First-principles data

LAK on r2SCAN geometries run on low-density a-InGaZnO4 (ρ = 5.53 g/cm³), O atom (bonded to 3 In and 1 Zn; 2.69 Å from the defect) at an O vacancy (charge 0; the missing O was bonded to 3 In and 1 Ga; nearest metals In at 1.7 Å, Ga at 1.8 Å, In at 2.4 Å, In at 2.6 Å and Zn at 3.3 Å) (remark: such values missed their lab check; a learned potential made the glass; the sign means little, as η is near 1) finished: C_Q(¹⁷O) = -2.33 MHz